Computed values

Within r2SCAN, trigonal Ti2TaW3 in P3m1 is found to have a basal-plane resistivity due to electron-phonon scattering at room temperature of 19.96 μΩ·cm, a ρc (phonon-limited, 300 K) of 17.94 μΩ·cm, a λep of 0.426 and an electron mean free path (EMFP) at room temperature of 5.151 nm. Within PBEsol, cubic MgTiCu2 in Fm-3m is found to have a bulk modulus K of 113 GPa. Within SevenNet-0 (machine-learned potential), Co2Fe in C2/c (+1.2% uniaxial strain along [010]) is found to have an energy relative to the unstrained structure of 0.605 meV/atom and a uniaxial tensile stress (negative in compression) of 1.444 GPa. Within LDA, monoclinic Ge7C in Cm is found to have a V/N of 19 Å³ per atom. Within PBEsol, tetragonal NaLiRaSnSe4 in I-4 (+3.6% uniaxial deformation along [001], cell otherwise fixed) (remark: without LO-TO splitting) is found to have a maximum zone-center phonon frequency (no LO-TO splitting) of 326 1/cm. tetragonal MgLaY in I4mm was studied in BEEF-vdW, where its ΔHf equals 0.0 eV/atom. orthorhombic Hf3CO2 in Immm was studied in r2SCAN, where its V/N equals 12 Å³ per atom. ZnSe (at 2 GPa) was studied in LDA, where its calculated minimum vertical band gap equals 1.358 eV. Experimentally, ZnSe (F-43m) at ambient pressure has a band gap of 2.8 eV (bulk). Within HSE06, orthorhombic FeRu3Ga12 in Amm2 (+2.4% equibiaxial strain in (001)) is found to have a unit-cell edge length a of 6.804 Å, a unit cell dimension b of 9.252 Å, a lattice constant c of 8.946 Å, a density ρ of 7.051 g/cm^3, an average nearest-neighbor distance of 2.439 Å and a minimum first-shell coordination distance d_min of Ru of 2.389 Å. β-Y2NCl3 in C2/m was studied in r2SCAN, where its average distance between Cl and its 3 nearest neighbours equals 2.793 Å. Within r2SCAN, orthorhombic TaNb2 in Cmmm is found to have a λep of 1.312 and an electron mean free path (EMFP) at room temperature of 2.404 nm. triclinic Ag2Cd2In2TeSe5 in P1 was studied in r2SCAN (remark: doubtful: the gap is so narrow that the bands may be inverted), where its orientationally averaged effective hole mass (harmonic average) equals 0.126 m_0.